Simulation summary

1. perovskite GdGaO3: r2SCAN ρ 8.11 g/cm3, energy above the convex hull of competing phases 24 meV per atom, energy of cohesion 5.99 eV atom⁻¹
2. CoGeTeO6 (space group P42nm): r²SCAN+U formation energy per atom -1.5 eV atom⁻¹
3. Sc2SiTe (space group R-3m): r²SCAN+rVV10 magnetic moment 0.0 μB per atom
4. α-PbO2-type GeO2 (100) (space group Pbcn): r²SCAN+rVV10 semilocal IP 9.27 eV, semilocal EA 6.38 eV